Simulation summary

1. TlNb8P4Se8 (space group P-6m2, no. 187): r2SCAN+rVV10 energy above the convex hull of competing phases 18 meV atom⁻¹
2. BiHf23O48 (space group Imm2, no. 44): r2SCAN energy above the convex hull of competing phases 56 meV atom⁻¹